First-principles data

With r2SCAN+rVV10 with HSE06 band edges, we obtain for P63/mmc Zr2InN(0001) on F-43m BN(110) (remark: this method failed a lab check: a barrier's change between two metals on one substrate) an electron injection barrier of 2.98 eV and a hole injection barrier of 2.81 eV.